Calculated properties

Compound, Space group, Case, Functional, Formation energy [eV per atom], expt.
Na1 Si7 Te7 Zr7, "Fmmm, No. 69", -, r2SCAN, -0.91, -
Ge3 Mg3 O12 V2, "C2/c, No. 15", -, r2SCAN+U, -2.40, -
Fe2 Mn6 V7, "I4/mmm, No. 139", -, r2SCAN, -0.21, -
B6 N4 O3, "P63/m, No. 176", -, r2SCAN, -1.79, -
MgRh3Ge2, Pnma, -, r2SCAN, -0.58, -
Zr2Pt7Au, C2/m, -, r2SCAN, -0.89, -
O32 Ti15 W1, "Fmmm, No. 69", no spin, r2SCANh, -3.26, -
Mo13 N24, "P-6m2, No. 187", -, r2SCAN+rVV10, -0.50, -
As4 Be1 Ge2 Hg1, "I-4, No. 82", -, r2SCAN+rVV10, -0.08, -
K2 Se1, "Pnma, No. 62", -, HSE06, -1.18, "K2 Se1 (CaF2 structure (C1), Fm-3m): formation enthalpy = -373 kJ/mol (298 K)"
ZnInGaSnAs2P2, P-421m, -, r2SCAN+rVV10, -0.32, -
Cr1 O36 Ti17, "Cm, No. 8", -, r2SCAN+U, -3.22, -